When CaAl4As4S in Pmm2 is calculated with r2SCAN, the density is 3.46 g/cm³, the energy above competing phases is 37 meV/atom, the cohesive energy is 4.04 eV/atom and the states at Fermi level is 0.05 per eV per atom.
We ran r2SCAN+rVV10 on monoclinic MgSn5N4 in P2/m and found that its net magnetic moment is 0.00 μB/atom.
We ran r2SCAN on a (11-20)-oriented surface of rhombohedral BaHg2(AsO4)2 in R-3 and found that its surface energy is 0.42 J/m2.
When Li2B3ON3 in Pm is calculated with r2SCAN, the net magnetic moment is 0.00 μB/atom.
We ran HSE06 on tetragonal manganous oxide in P42/mnm and found that its formation energy is -1.90 eV/atom. Experiment gives MnO (manganosite, Fm-3m) a formation enthalpy of -385.22 kJ/mol, or -1.9963 eV/atom (298 K, calorimetry).
We ran r2SCAN+rVV10 on monoclinic PtSbPS4 in P21/m and found that its volume is 21.3 Å³/atom.
When BaNi2HfO6 in P1 is calculated with r2SCAN+U, the volume is 12.2 Å³/atom.
When Cu2CoScO5 in Cc is calculated with r2SCAN+U, the density is 5.11 g/cm³ and the energy above competing phases is 114 meV/atom.
We ran r2SCAN on the (103) surface of PrMn2GeSi in I4mm and found that its surface energy is 1.14 J/m2.
When triclinic Rb5GeO3(NH)(NH2) in P-1 is calculated with G0W0 from r2SCAN, the calculated excess of the least direct gap over the band gap by G0W0, before the exciton is 0.00 eV.
When trigonal Rb2KI2 in P3m1 is calculated with rev-vdW-DF2, the density is 2.78 g/cm³, the energy above competing phases is 30 meV/atom and the states at Fermi level is 0.21 per eV per atom.
When orthorhombic copper antimony diselenide in Cmc21 is calculated with r2SCAN, the density is 5.71 g/cm³, the energy above competing phases is 30 meV/atom and the cohesive energy is 3.09 eV/atom.
When CaMgMnN2 in P-3m1 is calculated with HSE06, the largest atomic moment is 3.85 μB, the magnetisation is 0.00 T and the lead of parallel spins over the best other order is -433 meV per magnetic atom.
When Ge2IrO6 in P-421m is calculated with r2SCAN, the density is 8.17 g/cm³, the energy above competing phases is 23 meV/atom and the cohesive energy is 5.05 eV/atom.
We ran r2SCAN+rVV10 on monoclinic MgGe2Se5 in Cc and found that its formation energy is -0.45 eV/atom.
When monoclinic LaPtPO in P21/m is calculated with r2SCAN+rVV10, the formation energy is -2.08 eV/atom.